CdSiSb$_2$ in I-42d / r2SCAN+rVV10 / ρ$_{calc}$ 5.33 g/cm³ / ΔE vs. competing phases 79 meV per atom / cohesive energy 2.90 eV/atom